Computed values

[SevenNet-l3i5 (machine-learned potential)] titanium iridium oxide (TiIrO4) [Cmmm, orthorhombic] (remark: without LO-TO splitting): highest phonon wavenumber at q = 0 (without LO–TO splitting) = 730 cm⁻¹
[r²SCAN] yttrium scandium nitride (YSc2N3) [C2/m, monoclinic], (010)-oriented surface, thickness t = 14.8 Å: ionization energy = 2.89 eV
[PBE] Ge2Si [Imma], neutral Li interstitial, 30-atom cell, Ge-rich (remark: doubtful: it includes the strain energy of another functional's geometry): energy of formation = 0.34 eV
[MACE-MPA-0+D3(BJ) (machine-learned potential)] InGaSe2 [P3m1]: formation enthalpy = -0.53 eV per atom